DFT results

Within DFT-PBEsol, diaboleite (Pb₂Cu(OH)₄Cl₂) is found to have a maximum hopping amplitude t$_{max}$ of the frontier d bands of 0.079 eV, a frontier d-level spread of 0.00 eV, a bandwidth W of the frontier d band of 0.80 eV and an electronic dimensionality from the connectivity of the dominant hopping integrals of 2.
CdCl2-type NiI$_2$ in R$\bar{3}$m, rhombohedral was studied in DFT-PBEsol, where its maximum hopping amplitude t$_{max}$ of the frontier d bands equals 0.089 eV, its frontier d-level spread equals 0.00 eV, its frontier d-band width W equals 1.01 eV and its electronic dimensionality from the connectivity of the dominant hopping integrals equals 3.
TiCl3 in P-1 was studied in DFT-r2SCAN, where its maximum hopping amplitude t$_{max}$ of the frontier d bands equals 0.253 eV, its frontier d-level spread equals 0.11 eV, its frontier d-band width W equals 0.89 eV and its electronic dimensionality from the connectivity of the dominant hopping integrals equals 2.
Within DFT-r2SCAN, Li$_2$CuO$_2$ in C2/m, monoclinic is found to have a maximum hopping amplitude t$_{max}$ of the frontier d bands of 0.113 eV, a frontier d-level spread of 0.00 eV, a bandwidth W of the frontier d band of 1.07 eV and an electronic dimensionality from the connectivity of the dominant hopping integrals of 1.
Within DFT-PBEsol, kaliochalcite (KCu$_2$H$_3$O$_2$(SO$_4$)$_2$) is found to have a maximum hopping amplitude t$_{max}$ of the frontier d bands of 0.095 eV, a frontier d-level spread of 0.00 eV, a bandwidth W of the frontier d band of 0.55 eV and an electronic dimensionality from the connectivity of the dominant hopping integrals of 1.
CuZnO$_2$ in P4$_2$/mmc, tetragonal was studied in DFT-r2SCAN, where its maximum hopping amplitude t$_{max}$ of the frontier d bands equals 0.160 eV, its frontier d-level spread equals 0.00 eV, its bandwidth W of the frontier d band equals 1.26 eV and its electronic dimensionality from the connectivity of the dominant hopping integrals equals 1.